DFT results

At the PBE0@PBE level, an isolated sheet of ordered GaSe$_{0.5}$S$_{0.5}$ shows an electron affinity of 3.08 eV.
At the HSE06@PBE level, a sheet of BiSbTe3 shows an electron affinity of 4.07 eV.
At the DFT (PBE) level, an isolated sheet of ordered AsSeBr$_{0.25}$Cl$_{0.25}$I$_{0.5}$ (remark: doubtful: the k-points may have missed a band edge, or a crossing of bands) shows an electron affinity of 4.05 eV.
According to HSE03, an isolated sheet of GaS (gallium(II) sulfide) (at the lattice parameters of GaSe) has an electron affinity of 4.45 eV.
At the MS2 level, an isolated sheet of TiSSe (at the lattice parameters of SnSSe) (remark: doubtful) shows an electron affinity of 5.38 eV.
According to HSE06@PBE, an isolated sheet of niobium tungsten rhenium sulfide NbWReS$_{6}$ (remark: doubtful: the step to a band edge, which was taken from another method's bands, may not hold here) has an electron affinity of 4.10 eV.
At the DFT (PBEsol) level, an isolated sheet of Sn$_{2}$GeCdO$_{4}$ (remark: doubtful) shows an electron affinity of 3.07 eV.
At the DFT (PBEsol) level, an isolated sheet of PbSe (lead selenide) (both in-plane lattice constants changed by +2.4%) shows an electron affinity of 3.42 eV.
According to r2SCAN+rVV10, an isolated sheet of ordered WSe$_{1.5}$S$_{0.5}$ (remark: doubtful) has an electron affinity of 3.88 eV.
According to HSE06 hybrid DFT, an isolated sheet of ZrSe$_{2}$ (zirconium diselenide) has an electron affinity of 4.94 eV.
At the DFT-LDA level, an isolated sheet of BiIn$_{3}$Se$_{2}$Te$_{4}$ (remark: doubtful) shows an electron affinity of 5.11 eV.
According to DFT-LDA, an isolated sheet of In$_{6}$Se$_{5}$S has an electron affinity of 4.56 eV.
At the WC level, a sheet of Sn2NBr (-0.8% uniaxial strain in its plane, at right angles to a shortest lattice vector) shows an electron affinity of 4.93 eV.
According to DFT-LDA, an isolated sheet of ZnWO$_{4}$ (zinc tungstate) (both in-plane lattice constants changed by -1%) has an electron affinity of 4.46 eV.
At the DFT-LDA level, an isolated sheet of ordered BiSbTe$_{1.5}$Se$_{1.5}$ (both in-plane lattice constants changed by +0.8%) shows an electron affinity of 5.06 eV.
At the rev-vdW-DF2 level, a sheet of WMo2S6 (+2.4% biaxial strain in its plane) shows an electron affinity of 4.51 eV.